| Formula | Space group | System | Functional | Remark | Result |
|---|---|---|---|---|---|
| interstitial Ga in Si-rich a-SiN:H (13 at.% H) | - | EF at midgap | PBEsol on r²SCAN geometries | not checked against measurements; the glass is a bond-switching model | q of the most stable charge state 1 e |
| SiC | No. 186 | nickel interstitial at an a-type edge dislocation threading along [0001], 4H, Burgers vector b = 1/3⟨11-20⟩, dislocation line ∥ [0001], (1-100) glide plane, most stable core found, one defect every 10.1 Å along the dislocation | HSE06 on r²SCAN geometries | not checked against measurements | stable q (core site, EF − EV = Eg/2) 0.00 e; ground-state charge of the defect in bulk material away from the dislocation, EF at the middle of the band gap 0.00 e; charge transition level ε(0/-1) at the dislocation core, relative to the bulk VBM 1.62 eV; ε(+2/+1) − E_VBM in the bulk 0.40 eV; ε(+1/0) − E_VBM in the bulk 0.70 eV |
| an extra Au atom in hydrogenated amorphous silicon nitride (SiN:H) with 20% H | - | Fermi level at mid-gap | r2SCAN meta-GGA | not checked against measurements; the glass is a bond-switching model; no lower charge was tried | q of the most stable charge state -1 e |
| Bi interstitial in hydrogenated amorphous silicon nitride (a-SiN:H, 20 at.% H) | - | EF at midgap | PBEsol on r²SCAN geometries | not checked against measurements; the glass is a bond-switching model; no lower charge was tried; the guest binds to a flaw of the glass in some cells; this method may prefer other sites | q of the most stable charge state -1 e |
| GaAs | No. 216 | C_As at the As core of the vacancy-type Frank partial dislocation, Burgers vector b = 1/3⟨111⟩, dislocation line ∥ ⟨110⟩, stacking fault plane (111), most stable core found, defect spacing along the line 16.0 Å | HSE06 on r²SCAN geometries | not checked against measurements | stable q (core site, EF − EV = Eg/2) -1 e; ground-state charge of the defect in bulk material away from the dislocation, EF at the middle of the band gap -1 e |
| Al interstitial in a-GeS₂ | - | EF at midgap | r²SCAN+rVV10 on r²SCAN geometries | not checked against measurements; a learned potential made the glass; the cell was lower at charge 0, which isn't counted; the guest binds to a flaw of the glass in some cells | q of the most stable charge state 1 e |
| interstitial Mn in organosilicate glass (SiCOH) with a CH3/Si ratio of 2/3 | - | EF at midgap | r2SCAN meta-GGA | not checked against measurements; the glass is a bond-switching model; a higher charge may be more stable; no lower charge was tried | q of the most stable charge state 0.00 e |
| Ni interstitial in a-As₂Se₃ | - | EF at midgap | r2SCAN meta-GGA | this method missed its lab check; a learned potential made the glass; the guest binds to a flaw of the glass in some cells | q of the most stable charge state 0.00 e |
| Si | No. 227 | vacancy-type Frank partial with interstitial C at its core,, Burgers vector 1/3⟨111⟩, line along ⟨110⟩, fault plane (111), core structure: 5/7 ring, with every atom fourfold, one defect per 15.4 Å of line | HSE06 on r²SCAN geometries | not checked against measurements | stable q (core site, EF − EV = Eg/2) 0.00 e; ground-state charge of the defect in bulk material away from the dislocation, EF at the middle of the band gap 0.00 e; ε(+1/0) − E_VBM in the bulk 0.32 eV; ε(0/-1) − E_VBM in the bulk 1.02 eV |
| La interstitial in a-WO₃ | - | EF at midgap | HSE06 on r²SCAN geometries | not checked against measurements; a learned potential made the glass | q of the most stable charge state 3 e |
| Rh interstitial in a-ZnSnO₃ | - | EF at midgap | r2SCAN meta-GGA | not checked against measurements; a learned potential made the glass | q of the most stable charge state 3 e |
| Pd interstitial in a-HfO₂ | - | EF at midgap | PBEsol on r²SCAN geometries | not checked against measurements; a learned potential made the glass | q of the most stable charge state 0.00 e |